DFT results

Task: estimate the r²SCAN with HSE06 band edges result for V_Cd in CdSnF₆ (space group R-3) (remark: further charges may be stable).
Answer: ZPL (e⁻ capture at q = -1) 2.69 eV, relaxation energy for electron capture in charge state -1 2.07 eV, average phonon energy for electron capture in charge state -1 39 meV, lower bound on the Huang–Rhys factor S for electron capture in charge state -1 52.4 and classical barrier height Eb for radiationless electron capture at defect charge -1 0.05 eV

Task: estimate the DFT-HSE06 result for a configurationally random alloy of SiS₁.₅Se₀.₅ (space group Ibam).
Answer: theoretical Eg 3.4 eV

Q: What does r²SCAN+rVV10 with HSE06 band edges give for Sb_S in antimony thiophosphate (space group P-1) (Wyckoff position 2i (0.2, 0.87, 0.75))?
A: The PL band width W(300 K) for electron capture by the 0 state is 0.43 eV.

Q: What does DFT-r2SCAN give for the (100) surface plane of LaErS₃ (space group P2₁/m) (outermost layer S, subsurface Er (out of ErS), S (out of ErS) and LaS, from the bulk band edges) (remark: 4f levels left out)?
A: The conduction band minimum below the vacuum level is 4.5 eV.

Task: estimate the r²SCAN with HSE06 band edges result for S_Ge in monoclinic copper germanium sulphide (space group Cc) (growth conditions most conducive to defect formation) (remark: further charges may be stable).
Answer: ΔEf(q = -1) with the Fermi energy at the VBM 3.70 eV and ΔEf(q = -2) with the Fermi energy at the VBM 4.95 eV

Task: estimate the r²SCAN+U result for a configurationally random alloy of V₀.₂₅Fe₁.₇₅O₃ (space group R-3c).
Answer: mean abs. μ_spin in Fe spheres 3.88 μ_B and mean abs. μ_spin in V spheres 1.41 μ_B

Q: What does r²SCAN with HSE06 band edges give for Cl_O in Ca₄Nb₂O₉ (space group P2₁/c) (Wyck. 4e, frac. coords [0.17, 0.17, 0.55]) (remark: further charges may be stable)?
A: The no. of unpaired e⁻ (charge +1) is 0.00 and the no. of unpaired e⁻ (charge 0) is 1.

Q: What does r²SCAN with HSE06 band edges give for La on Ca's site in Ca3SiO (space group Pnma) (site 4c at -0.0 0.25 0.04, in the growth that favours it most) (remark: further charges may be stable)?
A: The ΔEf(q = +1) with the Fermi energy at the VBM is 0.14 eV and the ΔEf(q = 0) with the Fermi energy at the VBM is 0.75 eV.

Task: estimate the r²SCAN with HSE06 band edges result for Nd_Ba in barium disilicate (space group Pnma) (remark: further charges may be stable).
Answer: unpaired electron count excluding 4f shells at charge +1 0.00 and unpaired electron count excluding 4f shells at charge 0 1

Q: What does DFT-r2SCAN give for the (001) surface plane of distrontium copper trioxide (space group Immm) (outermost layer O, subsurface Sr, from the bulk band edges)?
A: The IP is 2.6 eV.

Task: estimate the r²SCAN with HSE06 band edges result for V_As in Na₃Cd₂AsO₆ (space group C2/m).
Answer: ZPL (e⁻ capture at q = 0) 1.49 eV, relaxation energy for electron capture in charge state 0 0.63 eV, average phonon energy for electron capture in charge state 0 44 meV, lower bound on the Huang–Rhys factor S for electron capture in charge state 0 14.3, classical barrier height Eb for radiationless electron capture at defect charge 0 0.30 eV and vertical emission energy for radiative electron capture by the 0 state 0.86 eV

Task: estimate the DFT-HSE06 result for the (100) surface plane of chernovite (yttrium orthoarsenate) (outermost layer O, subsurface YAsO₂, from the bulk band edges).
Answer: conduction band minimum below the vacuum level 2.9 eV

Q: What does DFT-r2SCAN give for the (001) surface plane of UAu₂Al (space group Pnma) (outermost layer 2 Au, subsurface UAl)?
A: The change in distance of the outermost Au atoms from the slab midplane on relaxation is -0.22 angstrom.

Task: estimate the r²SCAN with HSE06 band edges result for F_O in lithium niobite (space group R3m) (3a site at (0, 0, 0.42)) (remark: further charges may be stable).
Answer: no. of unpaired e⁻ (charge +1) 0.00, no. of unpaired e⁻ (charge 0) 1 and no. of unpaired e⁻ (charge -1) 0.00

Q: What does DFT-r2SCAN give for the (001) surface plane of calcium dioxide (space group I4/mmm) (outermost layer O, subsurface Ca, from the bulk band edges)?
A: The conduction band minimum below the vacuum level is 2.0 eV.

Task: estimate the DFT-HSE06 result for Sr₃CaBr₈ (space group R-3m).
Answer: theoretical Eg (monolayer) 6.26 eV

Q: What does DFT-r2SCAN give for Hf₅CN₄ (space group R-3m)?
A: The theoretical Eg is 0.0 eV.

Q: What does r²SCAN with HSE06 band edges give for Zn_Sr in SrZn₂(AsO₄)₂ (space group P2₁/c) (growth conditions most conducive to defect formation)?
A: The defect formation energy at mid-gap is 1.45 eV.

Task: estimate the DFT-r2SCAN result for a configurationally random alloy of CuB₀.₅Fe₀.₅S₂ (space group I-42d).
Answer: formation energy -0.5 eV/atom

Q: What does DFT-r2SCAN give for the (10-11) surface of CaIr2P2 (space group P3221) (ending in Ir over P)?
A: The E_vac − EF is 4.5 eV.

Task: estimate the DFT-r2SCAN result for the (110) surface plane of LuNi₄Au (space group F-43m) (outermost layer 2 Ni, subsurface LuNi₂Au and, on the other side, outermost layer LuNi₂Au, subsurface 2 Ni).
Answer: avg. surface energy γs 1.99 J m⁻² and mean direction-averaged surface stress (tensile positive) 1.7 N/m

Task: estimate the DFT-r2SCAN result for tristrontium tungstate (space group C2/m).
Answer: volume 15 Å3/atom

Q: What does DFT-r2SCAN give for the (20-1) surface plane of bismuth sulphate (space group C2/c) (outermost layer O, subsurface O and 2 O, from the bulk band edges)?
A: The conduction band minimum below the vacuum level is 3.5 eV.

Q: What does r²SCAN+rVV10 give for the (001) surface plane of Ba₂SiTe₄ (space group P2₁/m) (outermost layer Ba, subsurface Te)?
A: The tensile surface stress τ averaged over in-plane directions is 0.3 N/m.

Q: What does r²SCAN+rVV10 with HSE06 band edges give for Tb_Sr in Sr₂ZnP₂ (space group Cmc2₁) (4a site at (0, 0.03, 0)) (remark: 4f levels left out)?
A: The (+/0) charge transition level above the VBM is 1.52 eV and the (+/0) charge transition level below the CBM is 0.02 eV.

Q: What does r²SCAN+rVV10 give for V_Ta⁰ in Ta₂Se (space group P4/nmm) (2c site (0.25, 0.25, 0.76), under Ta-rich conditions)?
A: The E_form is 0.7 eV.

Q: What does r²SCAN+rVV10 give for TiSnS₃ (space group P2₁/m)?
A: The work function of the layer is 5.45 eV, the monolayer thickness excluding van der Waals radii is 6.02 angstrom, the interlayer d-spacing of the bulk is 8.72 angstrom and the d_min (interlayer, atom to atom) is 3.57 angstrom.

Q: What does DFT-HSE06 give for Liᵢ in diyttrium triselenide (space group Fddd)?
A: The (+/0) charge transition level above the VBM is 2.05 eV and the (+/0) charge transition level below the CBM is 0.03 eV.

Q: What does r²SCAN with HSE06 band edges give for Oᵢ in SrBi₂O₆ (space group P-31m)?
A: The no. of unpaired e⁻ (charge +3) is 1, the no. of unpaired e⁻ (charge +2) is 0.00, the no. of unpaired e⁻ (charge +1) is 1 and the no. of unpaired e⁻ (charge 0) is 0.00.

Task: estimate the DFT-r2SCAN result for the (001) surface plane of Zr₈Pd₃Zn (space group P4/mmm) (outermost layer a half-occupied layer of Pd, subsurface Zr, Zr, Pd, Zr, Zr and Zn).
Answer: change in distance of the outermost Pd atoms from the slab midplane on relaxation -0.32 angstrom

Task: estimate the DFT-HSE06 result for Mg on Sc's site in Y2ScN3 (space group P-3m1).
Answer: (0/-) charge transition level above the VBM 0.00 eV and (0/-) charge transition level below the CBM 0.99 eV

Q: What does DFT-r2SCAN give for a Cl_C-V_C pair in 4H-carborundum (space group P6₃mc) (remark: Cl_C–v_C(-1) has rearranged away from the named sites)?
A: The E_bind ((Cl_C-V_C)⁻ formed from Cl_C⁰ + V_C⁻, energy cost of separating the pair) is 2.79 eV.